DFT results

r²SCAN+rVV10 predicts that a single Mo adatom on Si(100)-(2×1), with one OH and one H on each dimer, and every OH on the same side of the row (including any reaction with the surface) (remark: this method missed its lab check; an atom lies within the surface; it reacts with the surface, and a lower structure may well be missing) has an energy gain on adsorption of an isolated atom, E(slab) + E(free atom) − E(adatom/slab) of 2.81 eV.
HSE06 ΔSCF gives a Si atom (bonded to 1 H at 1.50 Å, 2 O at 1.64 Å and 1 Si at 2.28 Å; bonded to the added H; 0.4 Å into the amorphous SiO2 from the interface) at interstitial H (charge 0; spin moment 1 μB; 0.1 Å into the Si from the interface) in a stack of model 2 of the SiO2/Si(001) interface (remark: atoms' shifts narrowly missed their lab check; one small model of the interface; the mean of any spin-split line; the frozen core made Si's shifts 12% too large in test molecules) a Si 2p CLS vs. the same atom with the defect absent of -0.08 eV.
rev-vdW-DF2 predicts that Pt on Pd's site in free-standing monolayer PdSe2 (pentagonal) (remark: not checked against measurements) has a formation energy when neutral (from fcc Pt and fcc Pd) of -0.01 eV.
transition-state theory on r²SCAN+rVV10 gives the reaction SiMe(NMe2)3 → SiMe(NMe2)2* + NMe2* (SiMe(NMe2)3 = tris(dimethylamino)(methyl)silane) on pristine (100) surface of TiN (1.16 nm² cell, gas at 10 Pa) (remark: this method missed its lab check on sticking probabilities) an activation energy for reaction out of the adsorbed state from the Arrhenius equation at 250 °C of 0.61 eV, a log10 of the prefactor of the reaction from the adsorbed state in s⁻¹ at 250 °C of 11.9, a log10(k/s⁻¹) from the adsorbed state at 250 °C of 6.0, a log10 of the rate constant of the reverse reaction in s⁻¹ at 250 °C of 7.4 and a log10 of the forward turnover frequency in s⁻¹ at 250 °C, neglecting the reverse reaction of 0.5.